Computed values

PW6B95-D3(BJ)//ωB97X-D3(BJ) run on vapor-phase oxidative addition (OA) step W(CO)5 + HCl → WHCl(CO)5 (remark: the same calculation in ωB97M-V missed its lab check on activation energies) finished: activation enthalpy at 298 K relative to the separated reactants on the singlet surface = -22.1 kJ mol⁻¹